Computed values

InCrS3 (space group Cmc21), sheet, 1 layer / r2SCAN+rVV10 / mean distance to the nearest neighbour: 2.431 Å / height between the outermost atoms: 6.532 Å / lattice constant a: 3.722 Å / lattice constant b: 6.159 Å
HfNb2Mo3N6 (space group P312), W substituting for Nb (site 2 of 2), 1 in 6 / optB88-vdW / density of states within about 0.4 eV of the Fermi level: 0.400 states/eV per atom